Computed values

Compound; Space group; Method; Remark; Result
half-Heusler RuNbSb (111); F-43m, cubic; r²SCAN; may be polar; specific surface energy 1.98 J m-2
Hf2Zr2N3; C2/m; r²SCAN; -; enthalpy of formation -1.68 eV per atom
Cs3OsO4 (cesium osmium oxide); Pnma, orthorhombic; r²SCAN; -; V/N 23.4 Å3/atom
Gd6WO12; R-3; HSE; -; magnetic moment 0.00 μ_B/atom